DFT results

Within r2SCAN meta-GGA, a neutral C vacancy in TiW4CN4 [Amm2] (50-atom cell) is found to have a density of states within about 0.4 eV of the Fermi level of 0.382 states/eV per atom. AgPt2B [P2_1/m] was studied in r2SCAN+rVV10+SOC, where its density of states within about 0.4 eV of the Fermi level equals 0.261 states/eV per atom. Within DFT (PBEsol), a neutral Te-on-Ca antisite defect (Te_Ca) in Ag2CaTeSe4 [Imma] (cell size N_atoms = 32) is found to have a density of states within about 0.4 eV of the Fermi level of 0.282 states/eV per atom. Within HSE06 hybrid DFT, Mg-site Cd (Cd_Mg) in AlY3Mg2 [P-3m1] (site fraction 1/12) is found to have a density of states within about 0.4 eV of the Fermi level of 0.650 states/eV per atom.